Simulation summary

When cubic BiSi3 [Im-3m] ((001) biaxial strain, ε = +2%) is calculated with LDA (VWN) (remark: doubtful), the mean Fermi velocity is 8.776 10⁵ m/s. When orthorhombic CaCuOSe [Pmmm] (at the lattice parameters of CaCuOS) is calculated with DFT (PBE), the mean Fermi velocity is 5.956 10⁵ m/s. When cubic LaIn3 [Pm-3m] is calculated with DFT (PBEsol) (remark: doubtful), the mean Fermi velocity is 5.798 10⁵ m/s. We ran DFT (PBEsol) on cubic indium monotelluride [Fm-3m] ((001) biaxial strain, ε = -3.6%) (remark: doubtful) and found that its mean Fermi velocity is 11.29 10⁵ m/s. We ran DFT (PBE) on hexagonal HgIn [P-6m2] (remark: doubtful) and found that its mean Fermi velocity is 11.59 10⁵ m/s. When L12 LuAl3 [Pm-3m] (+2% biaxial strain in the (001) plane) is calculated with DFT (PBE) (remark: doubtful), the mean Fermi velocity is 6.674 10⁵ m/s. We ran revPBE+D3(BJ) on hcp Cd [P63/mmc] (-4.5% biaxial strain in the (10-10) plane, other dimensions held) (remark: doubtful) and found that its mean Fermi velocity is 13.54 10⁵ m/s. We ran DFT (PBE) on Au [Im-3m] and found that its mean Fermi velocity is 13.82 10⁵ m/s, its elastic constant C11 is 133.4 GPa, its elastic constant C12 is 142.6 GPa and its elastic constant C44 is 54.98 GPa.